Relaxed structures from a DFT study of tricarbonyl(1,3-cyclohexadiene)ruthenium adsorbed on amorphous SiO2 with 4.1 Si-CH3 per nm²

They can include metastable forms and reference structures, such as a clean host or a free molecule. Learned potentials proposed many of the starting structures, and made any amorphous part.

A slab (C15H32O57RuSi29), relaxed in r2SCAN+rVV10 with the first 34 atoms held:
134
Lattice="12.0481 0 0 -0.1842 12.0409 0 0 0 32" pbc="T T F"
H 6.495 8.504 5
H 1.397 2.37 5.221
H 5.891 4.253 5.189
H 11.44 11.547 5.236
O 0.269 11.591 5.618
O 0.771 2.226 5.933
O 8.161 3.645 6.092
H 10.633 4.226 6.212
Si 6.606 3.958 6.436
Si 6.571 8.685 6.449
Si 0.771 0.764 6.654
O 7.192 10.182 6.744
H 2.94 4.14 6.884
Si 9.444 3.98 7.027
O 5.941 2.668 7.147
O 7.549 7.546 7.092
O 5.076 8.57 7.086
O 2.237 0.405 7.21
O 6.488 5.182 7.481
O 9.145 0.083 7.704
O 11.695 0.874 7.784
O 9.067 5.368 7.81
O 3.884 10.753 7.875
O 9.703 2.679 7.951
Si 7.654 6.183 7.968
Si 7.948 10.878 8
Si 3.326 0.06 8.346
Si 10.2 1.178 8.301
Si 4.285 9.267 8.312
O 8.806 9.659 8.647
O 2.967 8.441 8.835
O 6.863 11.426 9.101
O 5.329 9.28 9.562
O 2.308 11.819 9.685
Si 2.994 4.307 8.335
O 2.989 5.901 8.48
O 4.47 1.164 8.659
Si 5.354 2.519 8.666
O 4.362 3.744 8.984
O 1.773 3.636 9.169
O 7.331 6.455 9.528
Si 2.848 7.032 9.595
O 6.51 2.627 9.815
O 10.329 1.085 9.901
Si 9.223 9.484 10.204
O 1.42 6.826 10.337
O 10.704 10.041 10.434
O 11.702 3.272 10.579
O 4.145 7.03 10.584
Si 1.274 3.344 10.686
O 9.041 7.974 10.719
Si 7.106 11.456 10.709
O 9.013 3.142 10.825
Si 10.437 2.332 10.932
Si 4.982 8.397 10.916
Si 7.567 2.409 11.027
Si 7.705 7.085 10.965
Si 2.022 0.326 11.127
O 7.919 0.842 11.062
O 8.205 10.358 11.093
O 1.967 1.958 11.204
O 0.334 11.863 11.346
O 6.424 7.958 11.514
O 1.638 4.603 11.678
Si 11.463 10.609 11.74
O 5.884 11.223 11.743
Si 1.161 6.165 11.802
O 3.974 9.253 11.851
O 8.064 5.986 12.072
O 0.354 9.369 12.18
O 2.784 11.668 12.251
O 10.736 1.767 12.404
O 11.706 6.228 12.425
O 7.048 2.719 12.541
O 1.946 7.203 12.802
Si 3.378 10.309 12.928
O 10.421 11.186 12.859
H 10.401 4.317 13.161
H 8.936 3.43 13.303
Si 1.161 8.555 13.322
Si 5.995 11.184 13.4
Si 10.319 0.644 13.495
Si 8.566 5.83 13.627
H 7.089 9.059 13.714
H 8.307 10.322 13.708
O 8.752 0.945 13.825
O 3.317 3.028 13.835
C 9.488 4.236 13.751
O 6.21 0.664 13.94
Si 7.354 1.801 13.89
O 2.268 9.584 13.869
O 4.559 10.671 13.945
Si 11.319 6.659 13.992
O 9.722 6.949 14.008
C 7.305 10.075 14.046
O 0.044 8.06 14.376
H 6.303 5.375 14.456
H 6.702 7.084 14.59
C 7.098 6.075 14.721
H 0.34 0.782 14.802
H 9.764 3.969 14.77
H -0.023 4.402 14.798
C 11.318 0.82 15.024
C 3.234 2.839 14.961
H 7.281 10.09 15.138
C -0.063 5.416 15.193
H 11.112 1.767 15.524
C 7.166 2.717 15.473
H 0.955 5.714 15.454
H 6.133 3.062 15.571
H 7.828 3.56 15.63
H 2.355 11.953 15.569
H 11.094 0.012 15.724
H 7.334 5.947 15.779
H 4.945 0.413 15.945
H 11.408 5.395 16.119
H 7.342 1.992 16.273
C 2.824 0.269 16.553
C 4.215 0.559 16.73
Ru 3.121 2.462 16.839
C 1.301 2.87 17.221
C 3.915 4.136 17.312
O 0.214 3.044 17.544
H 0.776 11.852 17.49
O 4.4 5.131 17.613
C 1.84 11.742 17.704
H 2.03 10.664 17.768
C 4.54 1.211 17.943
H 5.541 1.578 18.137
C 3.428 1.474 18.808
C 2.387 0.397 19.026
H 1.501 0.84 19.484
H 3.625 2.111 19.666
H 2.59 11.71 19.749

A slab (C15H32O57RuSi29), relaxed in r2SCAN+rVV10 with the first 34 atoms held:
134
Lattice="12.0481 0 0 -0.1842 12.0409 0 0 0 32" pbc="T T F"
H 6.495 8.504 5
H 1.397 2.37 5.221
H 5.891 4.253 5.189
H 11.44 11.547 5.236
O 0.269 11.591 5.618
O 0.771 2.226 5.933
O 8.161 3.645 6.092
H 10.633 4.226 6.212
Si 6.606 3.958 6.436
Si 6.571 8.685 6.449
Si 0.771 0.764 6.654
O 7.192 10.182 6.744
H 2.94 4.14 6.884
Si 9.444 3.98 7.027
O 5.941 2.668 7.147
O 7.549 7.546 7.092
O 5.076 8.57 7.086
O 2.237 0.405 7.21
O 6.488 5.182 7.481
O 9.145 0.083 7.704
O 11.695 0.874 7.784
O 9.067 5.368 7.81
O 3.884 10.753 7.875
O 9.703 2.679 7.951
Si 7.654 6.183 7.968
Si 7.948 10.878 8
Si 3.326 0.06 8.346
Si 10.2 1.178 8.301
Si 4.285 9.267 8.312
O 8.806 9.659 8.647
O 2.967 8.441 8.835
O 6.863 11.426 9.101
O 5.329 9.28 9.562
O 2.308 11.819 9.685
Si 2.995 4.307 8.335
O 2.992 5.902 8.476
O 4.469 1.164 8.658
Si 5.355 2.518 8.666
O 4.364 3.743 8.985
O 1.774 3.639 9.172
O 7.333 6.453 9.528
Si 2.851 7.03 9.593
O 6.512 2.622 9.814
O 10.332 1.087 9.901
Si 9.224 9.485 10.204
O 1.424 6.819 10.338
O 10.704 10.045 10.439
O 11.706 3.274 10.584
O 4.149 7.027 10.581
Si 1.278 3.344 10.689
O 9.045 7.974 10.716
Si 7.106 11.455 10.71
O 9.015 3.142 10.82
Si 10.439 2.334 10.933
Si 4.985 8.394 10.914
Si 7.57 2.407 11.025
Si 7.709 7.085 10.965
Si 2.023 0.325 11.128
O 7.922 0.839 11.066
O 8.203 10.355 11.093
O 1.971 1.957 11.204
O 0.335 11.864 11.353
O 6.427 7.957 11.513
O 1.65 4.6 11.684
Si 11.458 10.614 11.747
O 5.882 11.22 11.741
Si 1.169 6.162 11.806
O 3.975 9.246 11.85
O 8.07 5.991 12.076
O 0.345 9.371 12.193
O 2.788 11.661 12.243
O 10.732 1.771 12.406
O 11.717 6.221 12.434
O 7.052 2.721 12.537
O 1.953 7.208 12.799
Si 3.381 10.308 12.922
O 10.413 11.193 12.863
H 10.399 4.316 13.168
H 8.926 3.44 13.301
Si 1.164 8.554 13.325
Si 5.995 11.188 13.399
Si 10.319 0.652 13.503
Si 8.572 5.838 13.631
H 7.097 9.065 13.705
H 8.309 10.335 13.716
O 8.757 0.964 13.85
C 9.484 4.239 13.755
O 6.213 0.666 13.932
Si 7.35 1.809 13.893
O 2.272 9.586 13.87
O 4.559 10.669 13.942
Si 11.328 6.652 14
O 9.734 6.952 14.01
C 7.306 10.08 14.045
O 3.275 2.362 14.091
H 6.295 5.43 14.445
O 0.059 8.05 14.387
H 6.745 7.124 14.618
C 7.109 6.1 14.727
H 0.359 0.713 14.782
H 9.754 3.966 14.774
H -0.027 4.392 14.807
C 11.344 0.821 15.017
H 7.274 10.088 15.138
C 3.203 2.101 15.203
C -0.066 5.405 15.204
H 11.2 1.794 15.488
C 7.12 2.749 15.455
H 6.12 3.187 15.46
H 0.951 5.7 15.472
H 11.086 0.051 15.747
H 7.839 3.534 15.661
H 7.341 5.94 15.781
H 2.96 11.041 15.977
H 11.4 5.383 16.127
H 5.366 0.112 16.205
H 7.155 2.027 16.275
C 3.241 11.559 16.886
C 4.706 0.133 17.065
Ru 3.115 1.691 17.079
C 1.434 2.559 17.328
O 0.426 3.063 17.552
C 4.258 3.067 17.729
H 1.282 11.475 17.846
C 2.313 11.801 17.924
O 4.982 3.843 18.166
C 5.38 0.071 18.419
H 6.187 0.807 18.455
H 5.672 11.131 18.536
C 2.987 0.579 18.996
C 4.372 0.32 19.551
H 2.251 0.908 19.723
H 4.679 1.171 20.161
H 4.147 11.498 20.227
